{"compound": "Ir3Ga7", "space_group": "Im-3m", "system": "193Ir Mössbauer spectrum", "method": "DFT-r2SCAN", "quadrupole splitting (Ir) [mm/s]": -2.92, "field gradient Vzz (Ir) [×10²¹ V/m²]": -19.0, "field gradient's asymmetry (Ir)": 0.00}